Task: estimate the r²SCAN result for La2PtAl (space group Amm2, orthorhombic).
Answer: μ_0M 0.057 T and degree of spin polarisation at the Fermi energy 0.0 %